First-principles data

Calculations on H replacing Sb (H_Sb) in cubic aluminum antimonide with r²SCAN+rVV10 yield a unpaired electrons (charge +2) of 0.0, a unpaired electrons (charge 0) of 0.0, a unpaired electrons (charge -1) of 1, a unpaired electrons (charge -2) of 0.0 and a local moment on the H atom (charge -1, in its PAW sphere) of 0.00 μB.
Calculations on benzaldehyde adsorbed on β-Si3N4(0001) with 6.0 F and 6.0 NH per nm² (associative (non-dissociative) adsorption at 0.67 nm⁻²) with HSE06-D3//r²SCAN+rVV10 (remark: not checked against measurements) yield an adsorption energy (negative if bound) of -0.61 eV.
Calculations on arsenopyrite-type rhodium diphosphide (space group P21/c) with RPBE//rev-vdW-DF2 (remark: not checked against measurements) yield a harmonic enthalpy of formation at 298 K (from solid Rh and black phosphorus) of -0.653 eV/atom.
With PW6B95-D3(BJ)//ωB97X-D3(BJ), we obtain for the gas-phase reaction Ru(chd)(CO)2 + SiH(OSiH3)3 → RuH(Si(OSiH3)3)(chd)(CO)2 (second reactant: a molecular model of a hydride; surface modeled: silica; chd: 1,3-cyclohexadiene) (remark: not checked against measurements; the bond is only partly broken in the product) a reaction enthalpy at 298 K of -112.7 kJ/mol.
Calculations on an N vacancy near the interface of Si3N4 on the polar faces of Al0.25Ga0.75N (3.4 Å into the amorphous Si3N4 from interface 1, the metal face, (0001), of Al0.25Ga0.75N against Si3N4, at a site bonded to 3 Si) with HSE (remark: one site in one model; includes a wider rearrangement of the stack; this method missed its lab check) yield an effective correlation energy U (charge 0) of 0.07 eV.
With rev-vdW-DF2, we obtain for CH2CCH adsorbed on the NiSi (010) facet terminated by nickel and silicon (b axis shortest, c axis longest) (remark: this method missed its lab check) a formation energy (against CH4(g) and H2(g)) of 2.53 eV.
Calculations on HNMe2 adsorbed on Si(111), with one H on each top Si atom (coverage 0.87 per nm², intact) with r²SCAN+rVV10 yield a shortest nonbonded distance from adsorbate N to surface H of 2.61 Å.
Calculations on substitutional Mg on the Al site at the 180° domain wall lying in the (21-30) plane of wurtzite AlN (IDB* kinked at intervals of 2½ cells, wall step carried by those kinks, +4% equibiaxial strain normal to P, charge -1, areal defect density on the wall of 1 per 83 Å²) with LDA on r²SCAN+rVV10 geometries (remark: not checked against measurements) yield a barrier for the same area of wall without the defect of 0.598 eV.
Calculations on the reaction Mo(NtBu)2(NMe2)2 → Mo(NtBu)2(NMe2)* + NMe2* (Mo(NtBu)2(NMe2)2 = bis(tert-butylimido)bis(dimethylamido)molybdenum) at a full inhibitor layer of ethanol (bound by EtOH → C2H5O* + ½ H2; 5.9 per nm²) on pristine Mo(110) (supercell area of 1.54 nm²) with r²SCAN+rVV10 (remark: an unconfirmed saddle; its electronic state is in doubt; the inhibitors move aside, over an unknown barrier) yield a reacting Mo-N distance at the transition state (shorter of two) of 2.15 Å and a reacting Mo-N distance at the transition state (longer of two) of 2.89 Å.
With B2GP-PLYP-D3(BJ)//ωB97X-D3(BJ), we obtain for gaseous RhCl(NH2)⁻ (triplet, anion of: amidochlororhodium) (remark: the singlet is spin-contaminated, so the true gap is probably about twice this) an electronic energy of the singlet relative to the triplet of 0.32 eV.
Calculations on the removal of one surface atom as SnCl4(g) on initially bare (110) surface of rutile SnO2 after exchanging 7.0 oxygen atoms per square nanometer for 2 chlorine atoms apiece (cell area 1.29 nm²) with RPBE//r²SCAN+rVV10 (remark: not checked against measurements; a rebuilt layer, which a real surface needn't reach; an upper bound; sensitive to the slab's thickness) yield a removal energy (at the easiest site found, with any ligands taken from the surface) of -1.14 eV.
Calculations on the gas-phase dissociative ionization e⁻ + iPrCpH → C7H9 (SMILES C[CH]C1=CC=CC1) + CH3⁺ + 2 e⁻ (parent molecule: 1-isopropylcyclopentadiene) with CCSD(T)//ωB97X-D3(BJ) yield a thermochemical threshold energy at 0 K of 12.73 eV.
With r²SCAN+rVV10, we obtain for the reaction BuSH → C4H9S* + H* (by C-H scission; BuSH = butanethiol) on pristine Ru(10-10) (supercell area of 0.92 nm²) (remark: this method missed its lab check on barriers; its electronic state is in doubt; r2SCAN+rVV10's magnetism here may be an artefact) an activation barrier (from the adsorbed state) of 0.62 eV and a transition-state energy (relative to the separated reactants) of -1.68 eV.
Calculations on P replacing O (P_O) in bixbyite indium oxide (spin state with total moment 1 μB for defect charge +2 and 0 μB for defect charge +1) with HSE (remark: it has rearranged away from the named sites; one charge is never the lowest (negative U)) yield a transition level above valence band (+2/+1) of 1.54 eV and a transition level below conduction band (+2/+1) of 1.07 eV.
Calculations on the reaction Si(nPr)(OMe)3 → C6H15O3Si* + H* (by C-H scission; Si(nPr)(OMe)3 = trimethoxy(propyl)silane) on pristine W(110) (supercell area of 1.13 nm²) with optB88-vdW//r²SCAN+rVV10 (remark: not checked against measurements; other bonds change too) yield a reaction energy (from the separated reactants to the adsorbed products, with the surface annealed) of -2.77 eV.
Calculations on Ag hopping between interstitial positions in tungsten disilicide (WSi2) (space group I4/mmm) with PBEsol on r²SCAN geometries (remark: not checked against measurements; may not be converged with the cell's size) yield a solution energy at the highest saddle (against bulk Ag) of 9.70 eV.